DFT results

Within r²SCAN, the (201) surface of Ta3Al2Si4 in C2 is found to have a γ$_{surf}$ of 2.18 J/m².